NbSSe (space group P-6m2, No. 187) ([1-100] axis strained uniaxially by +1.5%) was studied in r²SCAN (remark: doubtful: the differences between the cells may be largely numerical noise or rounding), where its DOS within ~0.2 eV of EF equals 0.874 states/eV per atom.
MnVN2Br2 (space group P-6m2, No. 187) was studied in rev-vdW-DF2, where its cell volume per atom equals 17.2 A^3/atom.
VReS2Te2 (space group P-6m2, No. 187) (cell parameters taken from MoReS2Te2) was studied in PBE+D3(BJ), where its mean nearest-neighbour (NN) spacing equals 2.543 Å and its average distance from the V site to its 6 nearest neighbors equals 2.372 Å.
Within r²SCAN, NaBiTi2O6 (space group P4mm) is found to have a reciprocal of the direction-averaged inverse hole effective mass of 0.563 m₀ and an E − E(P4/mmm) of -43.20 meV/atom.
Within SCAN, BaSb2 (space group Pa-3) (remark: doubtful: it includes the strain energy of another functional's geometry) is found to have an E − E(P21/m) of 542.0 meV/atom.
Within MACE-MPA-0 (machine-learned potential), Hg5Se4Te (space group I-4m2) (+1.5% uniaxial strain along [100]) is found to have an energy difference ΔE with respect to the unstrained lattice of 0.853 meV/atom and an axial stress under uniaxial loading (tensile positive) of 0.567 GPa.
MnFeB8 (space group P2/m) was studied in rSCAN, where its net magnetization equals 0.05 μB/atom.
Within PBE+D3(BJ), ordered NbS0.75Se1.25 (space group P3m1, No. 156) (+1.5% biaxial strain parallel to (0001)) is found to have a cell volume per atom of 20.2 A^3/atom.
Within HSE06@PBE, ZnGeO2 (space group C2/m, No. 12) is found to have a computed band gap of 2.45 eV.
WCu intermetallic (space group Pm-3m, No. 221) was studied in rev-vdW-DF2, where its computed band gap equals 0.00 eV.
Zn2AsI (space group P3m1, No. 156) was studied in GW (G0W0 from PBE), where its computed smallest direct gap equals 1.034 eV.
Within LDA, Ge3HfTi2O9 (space group P4mm, No. 99) is found to have a reciprocal of the direction-averaged inverse hole effective mass of 0.714 m₀.